At the PBEsol level, CdZnTe2 (R3m) shows a bulk modulus of 45 GPa.

According to r2SCAN, cadmium metal (I4/mmm, #139) has a bulk modulus of 52 GPa. As measured, Cd (P63/mmc) has a bulk modulus of 46.7 GPa (300 K).

At the PBE level, body-centered cubic molybdenum shows a bulk modulus of 260 GPa. As measured, it has a bulk modulus of 273 GPa (bcc).

At the PET-OMat-S+D3(BJ) (machine-learned potential) level, Cs5SrCaP3 (I-4m2, #119) shows a bulk modulus of 21 GPa.

According to PET-MAD-S 1.6 (machine-learned potential), Al7Mo (Pm-3, #200) has a bulk modulus of 114 GPa.

According to GFN1-xTB (tight binding), SiGe (P-6m2, #187) has a bulk modulus of 78 GPa.

According to EAM (force field), PtAu (R-3m, #166) has a bulk modulus of 175 GPa.

According to r2SCAN, In2PSb (P-4m2) has a bulk modulus of 53 GPa.

According to r2SCAN+rVV10, cubic rubidium cadmium chloride (Pm-3m, #221) (constrained to the CsCdCl3 lattice) has a bulk modulus of 34 GPa.

According to PBE, In2AlP2Sb (I-4m2, #119) has a bulk modulus of 56 GPa.

At the SevenNet-0 (machine-learned potential) level, TaMo3C4 (Pm-3m) shows a bulk modulus of 307 GPa.

According to PET-OMAD-S (machine-learned potential), Ti4GaAl3 (Cmmm, #65) has a bulk modulus of 111 GPa.

At the PET-MAD-S 1.6 (machine-learned potential) level, In2GaSb3 (I-4m2, #119) shows a bulk modulus of 44 GPa.

At the r2SCAN level, fluorite-type PtSn2 shows a bulk modulus of 105 GPa.

At the vdW-DF-cx level, Be5Zr (P6/mmm) (remark: doubtful: the result may have an error that comes from the set-up or the analysis) shows a bulk modulus of 117 GPa.

According to PET-OMat-S (machine-learned potential), ZrAs (Fm-3m) has a bulk modulus of 123 GPa.